{"compound": "AgSn4Sb5", "space_group": "I4/mmm", "system": "Zn substituting for Sn (site 2 of 2), 1 in 20", "method": "DFT-PBEsol", "remark": "doubtful: the cells may differ in a second way, such as a distortion that only some of them made, so their differences needn't come from the stated change", "density of states within about 0.4 eV of the Fermi level [states/eV per atom]": 0.485}